DFT results

## HfVB4 (Pmma), 2 + 2 superlattice
WC results
theoretical band gap: 0.00 eV